Calculated properties

With PBEsol, we obtain for Na4MgAu (space group I422, tetragonal) ((110) in-plane biaxial strain of +3%, no out-of-plane cell relaxation) a density of states within about 0.2 eV of the Fermi energy of 0.407 states/eV per atom, an energy relative to the unstrained structure of 6.239 meV per atom and an avg. in-plane stress (+ = tension) of 1.333 GPa.
With PBEsol, we obtain for Re3Mn3In2C2 (space group P4mm, tetragonal) (remark: not the ground state) a density of states within about 0.2 eV of the Fermi energy of 0.954 states/eV per atom, a spin polarization around the Fermi energy of 2.55 % and a largest single-site spin moment (m_max) of 1.962 μB.
With PBEsol, we obtain for Sb4Se2STe3 (space group Cm) (+4.5% biaxial strain in the (010) plane) (remark: doubtful: the average over energy may be far from the value at the Fermi level itself, and can even change the other way) a density of states within about 0.2 eV of the Fermi energy of 0.168 states/eV per atom.
Calculations on FeCoNi2 (space group Cmmm, orthorhombic) with LDA yield a density of states within about 0.2 eV of the Fermi energy of 0.886 states/eV per atom, an average v_F of 2.894 10⁵ m/s, a spin polarization around the Fermi energy of -62.24 % and a largest single-site spin moment (m_max) of 2.616 μB.
With vdW-DF-C09, we obtain for Sr2MoReO6 (space group Fm-3m, cubic) a density of states within about 0.2 eV of the Fermi energy of 0.340 states/eV per atom.
Calculations on RuPdSi4 (space group P4/mmm, tetragonal) with AM05 yield a density of states within about 0.2 eV of the Fermi energy of 0.358 states/eV per atom.
With r2SCAN, we obtain for HfZrW4 (space group F-43m) a density of states within about 0.2 eV of the Fermi energy of 0.380 states/eV per atom.
With r2SCAN, we obtain for a 2D slab of FeSe (remark: doubtful) a density of states within about 0.2 eV of the Fermi energy of 0.647 states/eV per atom.
Calculations on PbZnSe2 (space group R-3m, rhombohedral) (at 1 GPa) with r2SCAN yield a density of states within about 0.2 eV of the Fermi energy of 0.025 states/eV per atom.
With TPSS, we obtain for MoFeB8 (space group C2/m) (-2.25% uniaxial strain along [010]) a density of states within about 0.2 eV of the Fermi energy of 0.115 states/eV per atom.
Calculations on Ti4CrC5 (space group R-3m) (-1.5% biaxial strain in the (0001) plane, other dimensions held) with PBE yield a density of states within about 0.2 eV of the Fermi energy of 0.260 states/eV per atom, a spin polarization around the Fermi energy of 3.74 %, a largest single-site spin moment (m_max) of 0.266 μB, an energy relative to the unstrained structure of 9.058 meV per atom and an avg. in-plane stress (+ = tension) of -10.23 GPa.
Calculations on PdTeSe (space group P3m1, trigonal) with LDA yield a density of states within about 0.2 eV of the Fermi energy of 0.458 states/eV per atom and an average v_F of 5.807 10⁵ m/s.
With r2SCAN+rVV10, we obtain for rutile VO2 (space group P42/mnm, tetragonal) (uniaxial strain ε = -1% along [001]) a density of states within about 0.2 eV of the Fermi energy of 0.431 states/eV per atom, a spin polarization around the Fermi energy of 100 % and a largest single-site spin moment (m_max) of 1.109 μB.
With PBEsol, we obtain for TiGaP (space group P-62m) a density of states within about 0.2 eV of the Fermi energy of 0.703 states/eV per atom.
With WC, we obtain for ordered W0.5Mo0.5 (space group Imma, orthorhombic) (uniaxial strain ε = -1.2% along [010]) a density of states within about 0.2 eV of the Fermi energy of 0.524 states/eV per atom.
Calculations on TiNbAl6 (space group Cmmm, orthorhombic) with PBEsol yield a density of states within about 0.2 eV of the Fermi energy of 0.316 states/eV per atom.